Calculated properties

Crystal; Case; Method; Remark; Result
2-butyne adsorbed on bare Cu(111); not dissociated, surface concentration 1.14E14 cm-2; r²SCAN+rVV10; -; "deformation energy of the surface 0.15 eV; adsorbate preparation energy 3.25 eV; adsorbate-surface interaction energy E_int at the adsorbed geometry -5.06 eV; nonlocal dispersion component of E_ads -0.43 eV"
the gas-phase reaction GeCl(OiPr)3 → GeCl(OiPr)2 + OiPr; -; CCSD(T)//PBE0-D3(BJ); not checked against measurements; bond dissociation enthalpy, ΔH_298 398.3 kJ mol⁻¹